CdOSeSr (No. 186) | DFT (r2SCAN) | hole eff. mass (ab plane): 0.74 m₀ | hole effective mass along c: 2.8 m₀
As2EuLiO7 (No. 1) | DFT (r2SCAN) | DOS effective mass m_d* of the conduction band: 8.4 m₀ | CB effective density of states at 300 K: 6.1e+20 cm⁻³ | E(next same-spin CB) − E(lowest CB): 3.58 eV | energy distance to the bottom of the conduction band of opposite spin: 3.32 eV | hole mass: 6.4 m₀ | m_h* (DOS): 4.7 m₀
Ga4PdRhY2 (No. 38) | DFT (r2SCAN) | resistivity–mean free path product along the worst axis: 20.8 ×10⁻¹⁶ Ω m²
BaMg4Ge2Si (P4/mmm) | DFT (r2SCAN) | ΔE_f: -0.43 eV per atom